| compound | space group | method | DOS at EF [per eV per atom] |
|---|---|---|---|
| CoZn8 | I4/mmm | DFT-r2SCAN | 0.24 |
| Chevrel phase Mo6InS8 | - | DFT-r2SCAN | 0.48 |